Calculated properties

InGaZnO4 quenched into the amorphous state at 270 K ps⁻¹, O atom (bonded to 3 In and 1 Zn; 3.16 Å from the defect) at interstitial H (charge +1; as a hydroxyl; nearest metals Zn at 2.4 Å, In at 2.6 Å, Ga at 2.6 Å, In at 2.8 Å and In at 2.9 Å); LAK on r²SCAN geometries (remark: such values missed their lab check; a learned potential made the glass); quadrupole coupling C_Q of ¹⁷O -2.18 MHz